Task: estimate the r2SCAN+rVV10 result for the (130) surface plane of BaBi2Se4 [Cmcm, orthorhombic] (terminated by BaSe over 2 Se).
Answer: tensile surface stress averaged over directions 0.1 N/m

Task: estimate the DFT (r2SCAN) result for the (110) surface plane of Heusler HoPd2Sn (terminated by HoPd2Sn over HoPd2Sn).
Answer: tensile surface stress averaged over directions 2.7 N/m

Q: What does r2SCAN+rVV10 give for the (20-1) surface plane of botallackite (copper oxychloride) (terminated by 2 O over H)?
A: The tensile surface stress averaged over directions is 0.6 N/m.

Task: estimate the DFT (r2SCAN) result for the (110) surface plane of pyrochlore gadolinium ruthenate (terminated by a half-occupied layer of O over a half-occupied layer of GdRu, a half-occupied layer of O and GdRuO3).
Answer: tensile surface stress averaged over directions 0.9 N/m